Computed values

compound & symmetry & case & theory & remark & adsorption energy per Cl atom relative to ½ Cl2 (negative = bound, no ZPE) [eV] \\
\hline
Al3Sc (scandium trialuminide) & Pm-3m, cubic & freestanding 1.3-nm-thick (110)-oriented thin film, 9-atomic-layer slab, Al termination on both surfaces, ordered Cl overlayer adsorbed on the upper one at a coverage of 4.2 atoms/nm² & r²SCAN & not checked against measurements & -2.69 \\